Calculated properties

Within PBEsol, Ge1 O4 Sn1 (No. 113) is found to have a direction-averaged hole mass mh (harmonic mean) of 1.424 m0.
Within LDA, Ga1 In1 O6 Zn3 (No. 160) (ε_biax = +3.6% in the (0001) plane, all other strains zero) is found to have a direction-averaged hole mass mh (harmonic mean) of 0.982 m0, a ΔE vs. the undeformed cell of 33.29 meV/atom and a direction-averaged in-plane stress σip (positive for tension) of 11.83 GPa.
Within r²SCAN, Hf1 O6 Pb2 Ti1 (No. 99) is found to have a direction-averaged hole mass mh (harmonic mean) of 0.551 m0 and an energy difference ΔE with respect to the Imm2 phase of -7.71 meV/atom.
Within SCAN, Ge1 O8 Si3 (No. 5) ((001) plane strained biaxially by +1.2%) is found to have a direction-averaged hole mass mh (harmonic mean) of 2.449 m0.
Ba2 Bi2 O5 (No. 14) ((001) plane strained biaxially by -2.4%) was studied in r²SCAN (remark: doubtful), where its direction-averaged hole mass mh (harmonic mean) equals 1.395 m0 and its ΔE vs. the undeformed cell equals 8.618 meV/atom.
Within r²SCAN+rVV10, Ge5 Se2 Sn1 Te4 (No. 8) is found to have a direction-averaged hole mass mh (harmonic mean) of 0.191 m0.
Within PW91, Br8 Cd1 Li3 Na3 (No. 12) ((100) plane strained biaxially by +1.5%) (remark: doubtful) is found to have a direction-averaged hole mass mh (harmonic mean) of 1.512 m0.
Within PBEsol, Cs2 I6 Pd1 (No. 139) ((001) plane strained biaxially by +1%) (remark: doubtful: the gap is so narrow that the bands may be inverted) is found to have a direction-averaged hole mass mh (harmonic mean) of 1.022 m0.
Cd1 Mg1 O8 Zn6 (No. 8) was studied in PBEsol, where its direction-averaged hole mass mh (harmonic mean) equals 0.458 m0.
O6 Pb2 Sc1 Ta1 (No. 38) was studied in r²SCAN, where its direction-averaged hole mass mh (harmonic mean) equals 0.619 m0.
Within r²SCAN, Al3 O6 Y1 (No. 146) (uniaxial strain ∥ [0001]: +0.8%) (remark: doubtful) is found to have a direction-averaged hole mass mh (harmonic mean) of 2.152 m0.
Al4 As1 P2 Sb1 (No. 25) ((010) plane strained biaxially by -2%) was studied in r²SCAN (remark: doubtful), where its direction-averaged hole mass mh (harmonic mean) equals 0.362 m0.
Within PBEsol, Ga4 In1 N5 (No. 71) is found to have a direction-averaged hole mass mh (harmonic mean) of 0.603 m0.
Sc3Ga2AlN6 (Cm) (+1.6% biaxial strain in the (100) plane, other dimensions held) was studied in AM05, where its direction-averaged hole mass mh (harmonic mean) equals 0.794 m0.
Ba1 Hf2 O6 Sr1 (No. 123) (at 12 GPa) was studied in PBE (remark: doubtful), where its direction-averaged hole mass mh (harmonic mean) equals 1.099 m0.
Within PBE, Ge1 Hf1 O8 Pb1 Si1 (No. 3) (remark: doubtful) is found to have a direction-averaged hole mass mh (harmonic mean) of 1.248 m0.